| Formula | Space group | Theory | Result |
|---|---|---|---|
| Cr2Sr2OSe2F2 | I4/mmm | r2SCAN meta-GGA | magnitude of e²qQ/h at the Cr site 17.5 MHz; highest-frequency Cr NQR line 8.89 MHz; O-site V_zz -6.33 ×10²¹ V/m²; (V_xx − V_yy)/V_zz at the O site 0.00; magnitude of e²qQ/h at the O site 3.92 MHz; highest-frequency O NQR line 1.17 MHz |
| Au3Sr6Ba | P2_1/m | r2SCAN meta-GGA | Ba-site V_zz -3.21 ×10²¹ V/m²; (V_xx − V_yy)/V_zz at the Ba site 0.14; magnitude of e²qQ/h at the Ba site 18.3 MHz; highest-frequency Ba NQR line 9.20 MHz |